Task: estimate the transition-state theory on rev-vdW-DF2//r²SCAN+rVV10 result for the reaction [C5H13O2Si]* + Mo(CO)6 → [C5H13O2Si]Mo(CO)5* + CO at a full inhibitor layer of trimethoxy(propyl)silane (bound by Si(nPr)(OMe)3 + H* → SiC5H13O2* + CH4O; 2.8 per nm²) on non-crystalline SiO2 with 4.1 surface OH groups per square nanometer (A = 1.45 nm², P = 10 Pa) (remark: not checked against measurements; one patch of a glass that a learned potential made; the slab has a lower form; with estimated vibrations).
Answer: Arrhenius activation energy of the reaction from the adsorbed state (250 °C) 1.70 eV, log10 of the rate constant of the reaction from the adsorbed state in s⁻¹ (250 °C) -4.3, log10 of the reverse rate constant in s⁻¹ (250 °C) 9.6 and log10 of the reaction probability per collision (250 °C) -17.5